DFT results

Task: estimate the DFT (r2SCAN) result for YCoPdSi₂ (I4̄m2).
Answer: mean atoms-in-molecules (AIM) charge on Y 1.74 e, mean atoms-in-molecules (AIM) charge on Co -0.27 e, mean atoms-in-molecules (AIM) charge on Pd -1.14 e and mean atoms-in-molecules (AIM) charge on Si -0.17 e

Q: What does DFT (r2SCAN) give for Rb₂Bi(IO₃)₅ (Aem2)?
A: The mean atoms-in-molecules (AIM) charge on Rb is 0.89 e, the mean atoms-in-molecules (AIM) charge on Bi is 2.12 e, the mean atoms-in-molecules (AIM) charge on I is 2.69 e and the mean atoms-in-molecules (AIM) charge on O is -1.16 e.